Calculated properties

- Cu2HgTiSe2Te2 (space group Fmm2): DFT (r2SCAN) formation energy -0.44 eV atom⁻¹
- ordered Mg0.5Cd0.5S0.5Se0.5 (space group P63mc, #186): AM05 formation energy -0.92 eV atom⁻¹
- Sn2Se (space group P63/mmc): vdW-DF3-opt1 formation energy -0.17 eV atom⁻¹
- Ta2Ge (space group I4/mmm): DFT (r2SCAN) formation energy -0.18 eV atom⁻¹